DFT results

Formula, Symmetry, System, Functional, Remark, Energy of formation [eV]
La3Pt7Ag2, C2/m, "neutral vacancy on the lanthanum sublattice (V_La) (20-fold site), relative to the pure elements, supercell of 36 atoms", rev-vdW-DF2, doubtful: it includes the strain energy of another functional's geometry, 3.18
Ba2InGa3, Fmmm, "neutral vacancy on the gallium sublattice (V_Ga) (site 2 of 2), relative to the pure elements, supercell of 24 atoms", PBEsol, -, 1.52
Hf3Zr4N7, C2/m, "neutral interstitial hydrogen atom (H_i), relative to the pure elements, supercell of 42 atoms", PBEsol, -, 1.28
SnPtS3Te, P3m1, "neutral vacancy on the tellurium sublattice (V_Te), relative to the pure elements, supercell of 24 atoms", r2SCAN+rVV10, -, 0.26
InGa4NAs4, Cm, "neutral vacancy on the gallium sublattice (V_Ga) (site 3 of 4), relative to the pure elements, supercell of 30 atoms", r2SCAN+D3(BJ), -, 3.57
Ba2In5Al3, P-4m2, "neutral vacancy on the indium sublattice (V_In) (site 3 of 4), relative to the pure elements, supercell of 30 atoms", SevenNet-0 (machine-learned potential), -, 0.75
Mg2Pb2Se3Te, P1, "neutral vacancy on the lead sublattice (V_Pb) (next to 4 Se and 2 Te), relative to the pure elements, supercell of 32 atoms", r2SCAN+rVV10+SOC, doubtful: it includes the strain energy of another functional's geometry, 2.00
CaFeOSe, Pnma, "neutral iron self-interstitial (Fe_i), relative to the pure elements, supercell of 32 atoms", PBEsol, -, 2.49
MnAu7In2Sb2, I4/mmm, "neutral vacancy on the indium sublattice (V_In), relative to the pure elements, supercell of 24 atoms", r2SCAN, not the ground state, 1.40
GaAl3PAs3, P3m1, "neutral vacancy on the aluminum sublattice (V_Al) (next to 4 As), relative to the pure elements, supercell of 32 atoms", r2SCAN+D4, doubtful, 4.20
artroeite (H2PbAlO2F3), -, "neutral fluorine self-interstitial (F_i), relative to the pure elements, supercell of 36 atoms", r2SCAN, -, 0.00
double perovskite Cs2NaSbCl6, Fm-3m, "neutral O interstitial, 30-atom cell, from the pure elements", r2SCAN+D3(BJ)-ATM, -, 0.95
Yb2Sn, P6_3/mmc, "neutral tin antisite on the ytterbium site (Sn_Yb) (11-fold site), 36-atom supercell, Sn-rich conditions", SevenNet-l3i5 (machine-learned potential), -, 0.29
Y3RuGa3Ge2, P31m, "neutral Ga-on-Ge antisite, 27-atom cell, from the pure elements", r2SCAN, -, 0.41
NaCd2GaO4, I-42m, "neutral oxygen self-interstitial (O_i), relative to the pure elements, supercell of 40 atoms", SevenNet-l3i5 (machine-learned potential), -, 1.42
Mg2Cd3HgTe6, P3m1, "neutral Cd vacancy (site 1 of 3), 36-atom cell, from the pure elements", r2SCAN, -, 2.94
PtSeTe, P-3m1, "neutral vacancy on the platinum sublattice (V_Pt) (next to 3 Se and 3 Te), relative to the pure elements, supercell of 36 atoms", HSE06+D3(BJ), doubtful: it includes the strain energy of another functional's geometry, 2.92
Ge7SSe2Te4, Cm, "neutral germanium antisite on the selenium site (Ge_Se) (3-fold site), relative to the pure elements, supercell of 42 atoms", SevenNet-l3i5 (machine-learned potential), -, 1.18
RbVSe2, Fddd, "neutral vacancy on the rubidium sublattice (v_Rb), relative to the pure elements, supercell of 32 atoms", PBEsol, -, 1.96
GeSiO4, P2221, "neutral O vacancy (next to 2 Si), 24-atom cell, from the pure elements", MACE-MPA-0 (machine-learned potential), -, 5.85
LaInO3, P2_1/m, "neutral vacancy on the lanthanum sublattice (V_La), relative to the pure elements, supercell of 30 atoms", r2SCAN, -, 14.26
Ca3HfPd4, P4/mmm, "neutral vacancy on the palladium sublattice (V_Pd) (8-fold site), relative to the pure elements, supercell of 32 atoms", OFR2, doubtful: it includes the strain energy of another functional's geometry, 1.05
MoRh7, Fm-3m, "neutral Rh vacancy (next to 2 Mo and 10 Rh), 32-atom cell, Mo-rich", HSE06, doubtful: it includes the strain energy of another functional's geometry, 2.39
K2Cu3Se4O12, P-1, "neutral vacancy on the copper sublattice (V_Cu) (site 1 of 2), relative to the pure elements, supercell of 42 atoms", r2SCAN, -, 2.96
Cd4Hg2S5Te, C222, "neutral S-on-Hg antisite, 24-atom cell, from the pure elements", r2SCAN+D4, doubtful: it includes the strain energy of another functional's geometry, 2.08
MoCuAl2, Cmmm, "neutral aluminum antisite on the molybdenum site (Al_Mo), relative to the pure elements, supercell of 32 atoms", PBEsol, -, 0.15
Ti4ZnInO2, P-6m2, "neutral titanium antisite on the indium site (Ti_In), relative to the pure elements, supercell of 32 atoms", LDA, doubtful: it includes the strain energy of another functional's geometry, -0.18
HfVMo14, Cmmm, "neutral Mo vacancy (site 2 of 6), 32-atom cell, from the pure elements", HSE06, doubtful: it includes the strain energy of another functional's geometry, 4.36
MnRh5Cu2, I4/mmm, "neutral Rh-on-Mn antisite, 32-atom cell, from the pure elements", PBEsol, doubtful: it relaxed to a cell whose proportions differ from the given one's by over 8%, 0.48
Ge4Si11C, Cm, "neutral carbon antisite on the silicon site (C_Si) (site 11 of 11), relative to the pure elements, supercell of 32 atoms", mBEEF, doubtful: it includes the strain energy of another functional's geometry, 1.42
YRhAuAg, Pmmm, "neutral vacancy on the rhodium sublattice (V_Rh), relative to the pure elements, supercell of 32 atoms", r2SCAN+SOC, doubtful: it includes the strain energy of another functional's geometry, 1.54
Hf2Zr2Se5Te3, P3m1, "neutral vacancy on the selenium sublattice (V_Se) (site 5 of 5), relative to the pure elements, supercell of 36 atoms", SevenNet-l3i5 (machine-learned potential), doubtful: it includes the strain energy of another functional's geometry, 3.19